DFT results

Within HSE06-D3//r2SCAN+rVV10, SiMeCl3 adsorbed on amorphous Al2O3 with 7.2 OH per nm² (molecularly adsorbed at 0.90 per nm²) (remark: not checked against measurements; one small patch, and a learned potential made the glass; the surface is metastable, as it has a lower form; at best metastable, as a reacted form is lower in r2SCAN+rVV10; a bond of the surface opens) is found to have an adsorption energy (negative if bound) of -0.96 eV.
Within rev-vdW-DF2//r2SCAN+rVV10, H2 adsorbed on α-cristobalite SiO2(101) with 4.9 single silanols per nm² (coverage 0.61 per nm², intact) (remark: the same calculation in r2SCAN+rVV10 missed its lab check) is found to have an adsorption energy (negative if bound) of -0.07 eV.